Calculations on the band of the Si-O stretch of OH bonded to Si (one mode per cell) at the reacting site after the step O-Hf(C5H5)(NMe2)(OH)* + H2O → O-Hf(C5H5)(OH)2* + HNMe2 (earlier: HfCp(NMe2)3 binds at O-H and loses NMe2 as HNMe2, then H2O replaces the grafted group's NMe2 with OH, releasing HNMe2) on α-cristobalite SiO$_{2}$(101) surface with 4.9 single silanol groups per nm² (cell covering 1.6 square nanometres) with r2SCAN+rVV10 (remark: such values missed their lab check in r2SCAN+rVV10; the product may have lower forms) yield a harmonic wavenumber of 949 cm-1 and a harmonic wavenumber with D in place of H of 948 cm-1.